DFT results

Crystal & Case & Functional & Result \\
\hline
bare rutile SnO2(110) & recoil ejection of O from the surface, kick 50° from the outward normal at a random open azimuth to the O atom, which has 2 O-Sn bonds to the surface and is outermost, 1.29 nm² cell at 0 K, one trajectory after a recoil of 7.515 eV & r2SCAN molecular dynamics & O kinetic energy perpendicular to the surface at 9.06 fs 2.15 eV; O kinetic energy perpendicular to the surface at 20.76 fs 1.02 eV; O kinetic energy perpendicular to the surface at 39.56 fs 0.42 eV; O kinetic energy perpendicular to the surface at 63.69 fs 0.29 eV; O kinetic energy perpendicular to the surface at 93.25 fs 0.21 eV \\
initially bare Al(110), then modified (added O: 8.9 per nm²) & recoil ejection of O from the surface, kick along the outward normal to the O atom, which has 2 O-Al bonds to the surface and is outermost, 0.90 nm² cell at 0 K, one trajectory after a recoil of 11.0 eV & r2SCAN molecular dynamics & O kinetic energy perpendicular to the surface at 4.78 fs 9.56 eV; O kinetic energy perpendicular to the surface at 10.17 fs 6.58 eV; O kinetic energy perpendicular to the surface at 15.67 fs 4.30 eV; O kinetic energy perpendicular to the surface at 23.82 fs 2.80 eV; O kinetic energy perpendicular to the surface at 33.53 fs 1.90 eV; O kinetic energy perpendicular to the surface at 45 fs 1.21 eV \\
fluorinated bixbyite Y2O3(111), with 9.3 F per nm² & recoil ejection of O from the surface, O atom 0.35 Å below the topmost atom, with 3 O-Y bonds to the surface, 10.97 eV recoil along the outward surface normal, 1.94 nm² cell, 0 K, single trajectory & r2SCAN molecular dynamics & O kinetic energy perpendicular to the surface at 4.75 fs 9.92 eV; O kinetic energy perpendicular to the surface at 9.96 fs 7.48 eV; O kinetic energy perpendicular to the surface at 15.02 fs 5.30 eV; O kinetic energy perpendicular to the surface at 22.42 fs 3.48 eV; O kinetic energy perpendicular to the surface at 31.33 fs 2.57 eV; O kinetic energy perpendicular to the surface at 39.61 fs 2.17 eV \\
bare bixbyite In2O3(111) & recoil ejection of O from the surface, kick along the outward normal to the O atom, which has 4 O-In bonds to the surface and lies 1.36 Å below the highest atom, 1.78 nm² cell at 0 K, one trajectory after a recoil of 7.58 eV & r2SCAN molecular dynamics & O kinetic energy perpendicular to the surface at 64.09 fs 0.68 eV; O kinetic energy perpendicular to the surface at 81.71 fs 0.50 eV \\